First-principles data

Calculations on BaPt(BO3)2 in R-3 with hybrid DFT (HSE06) yield a theoretical least direct gap of 4.13 eV, a theoretical band gap with spin-orbit coupling of 3.89 eV and a theoretical least direct gap with spin-orbit coupling of 4.08 eV. With r²SCAN+rVV10, we obtain for LiSr3Bi2H in Pnma a theoretical least direct gap of 1.68 eV and a theoretical band gap with spin-orbit coupling of 1.01 eV. With DFT (r2SCAN), we obtain for Sr2Zn3F10 in C2/m a theoretical least direct gap of 5.10 eV. Calculations on FrNb(AsO4)2 in C2/m with hybrid DFT (HSE06) yield a theoretical least direct gap of 4.23 eV, a theoretical band gap with spin-orbit coupling of 4.18 eV and a theoretical least direct gap with spin-orbit coupling of 4.18 eV. With hybrid DFT (HSE06), we obtain for Sr2PtTiO6 in I4/m a theoretical least direct gap of 2.60 eV, a theoretical band gap with spin-orbit coupling of 2.48 eV and a theoretical least direct gap with spin-orbit coupling of 2.52 eV. With hybrid DFT (HSE06), we obtain for CuPtF6 in P-1 a theoretical least direct gap of 3.54 eV and a theoretical band gap with spin-orbit coupling of 3.52 eV. Calculations on TlHgScCl6 in P-31c with r²SCAN+rVV10 yield a theoretical least direct gap of 2.64 eV and a theoretical band gap with spin-orbit coupling of 2.47 eV. With hybrid DFT (HSE06), we obtain for IrSbS in Pbca a theoretical least direct gap of 2.17 eV, a theoretical band gap with spin-orbit coupling of 2.07 eV and a theoretical least direct gap with spin-orbit coupling of 2.15 eV.